First-principles data

P2Se3S (space group Cm); r2SCAN+D3(BJ); mean electron mass: 0.33 m_e
Ta2PtAl3 (space group R-3m, #166); GGA-PBEsol; energy of formation: -0.60 eV/atom
TiSiGe (space group P2/c, #13), ε_biax = -3% in the (010) plane; r²SCAN; volume: 14.2 Å³/atom
Ca2Au2Cu3 (space group C2/m); GGA-PBEsol; density of states within about 0.2 eV of the Fermi level: 0.318 states/eV per atom